{"compound": "cinnabar-type HgSe", "space_group": "P3221", "system": "P on Se's site", "method": "r2SCAN+rVV10, against HSE06's band edges", "donor ionization energy ΔE_D from the conduction band edge [eV]": 0.97, "acceptor ionization energy ΔE_A from the valence band edge [eV]": 0.45, "depth of the defect's deepest level from the nearer band edge [eV]": 0.45}